DFT results

At the GGA-PBEsol level, Mg2LaYPd2Si4 (#21) shows a polycrystalline P-wave velocity of 5.893 km s⁻¹, a polycrystalline shear wave velocity of 3.417 km s⁻¹ and a Debye temperature ΘD from the average sound velocity of 429.7 K. At the PET-OMAD-S (machine-learned potential) level, LiTiRhSn (#216) shows a polycrystalline P-wave velocity of 5.179 km s⁻¹, a polycrystalline shear wave velocity of 2.682 km s⁻¹ and a Debye temperature ΘD from the average sound velocity of 361.7 K. According to PET-MAD-S 1.6 (machine-learned potential), LaYAgZn (#216) has a polycrystalline P-wave velocity of 3.511 km s⁻¹, a polycrystalline shear wave velocity of 1.760 km s⁻¹ and a Debye temperature ΘD from the average sound velocity of 200.4 K. At the GGA-PBEsol level, K2Sn2Se5S (#1) shows a polycrystalline P-wave velocity of 2.572 km s⁻¹, a polycrystalline shear wave velocity of 1.338 km s⁻¹ and a Debye temperature ΘD from the average sound velocity of 142.8 K.